formula & space group & system & functional & result \\
\hline
AlPd$_2$Y & P6$_3$/mmc & nickel dopant on an aluminum site, 1 in 8 & PBEsol & density of states N(E) averaged over approximately E$_F$ ± 0.4 eV 0.548 states/eV per atom \\
CLaZn & C2/m & copper dopant on a zinc site, 1 in 8 & PBEsol & density of states N(E) averaged over approximately E$_F$ ± 0.4 eV 0.695 states/eV per atom \\
beta-tungsten & - & substitutional indium dopant (12-fold site), 1 in 32 & PBEsol & density of states N(E) averaged over approximately E$_F$ ± 0.4 eV 0.527 states/eV per atom \\
GaIn$_2$Mg$_7$ & P3m1 & - & PBEsol & density of states N(E) averaged over approximately E$_F$ ± 0.4 eV 0.344 states/eV per atom \\
Ge$_3$Hf$_5$ & P6$_3$/mcm & - & r2SCAN & density of states N(E) averaged over approximately E$_F$ ± 0.4 eV 0.454 states/eV per atom \\
V2AlC MAX phase & P63/mmc & Ta substituting for V, 1 in 16 & HSE06 & density of states N(E) averaged over approximately E$_F$ ± 0.4 eV 0.387 states/eV per atom \\
Co$_7$Ni & Fm-3m & iridium dopant on a cobalt site (next to 12 Co), 1.79% Ir & r2SCAN & density of states N(E) averaged over approximately E$_F$ ± 0.4 eV 0.873 states/eV per atom; spin polarisation in the vicinity of the Fermi level -69.55 %; net spin magnetic moment per cell 108.2 μ_B; highest spin moment of any atom 1.970 μ_B \\
As$_3$Ca$_2$Mg$_5$N$_2$ & I4/mmm & - & PBEsol & density of states N(E) averaged over approximately E$_F$ ± 0.4 eV 0.482 states/eV per atom \\